crystal  space group  system  functional  result
wurtzite GaN  P63mc  Fe on Ga's site next to Ge on Ga's site, charge 0, spin 2, about C1 symmetry, nucleus: Ga with 4 N at 1.92 to 1.96 Å, 3.15 Å from the atom with the most spin, the higher in isotropic coupling's size of 2 such  DD-PBE0 on HSE06 geometries  quadrupole coupling eQVzz/h of ⁶⁹Ga -8.16 MHz; net spin on the atom (in its Voronoi cell) 0.007 electrons
beta-Ga2O3  C2/m  W on Ga's site, charge 0, spin 3/2, on the Ga site with 6 O at a mean 2.00 Å, about Cs symmetry, nucleus: Ga with 6 O at 1.92 to 2.08 Å, 3.1 Å from the atom with the most spin, mean of 2 alike  HSE  quadrupole coupling eQVzz/h of ⁶⁹Ga -8.08 MHz; field-gradient asymmetry η 0.61; net spin on the atom (in its Voronoi cell) 0.013 electrons; net s spin on the atom (in its PAW sphere) 0.011 electrons; net p spin on the atom (in its PAW sphere) 0.002 electrons; net d spin on the atom (in its PAW sphere) 0.001 electrons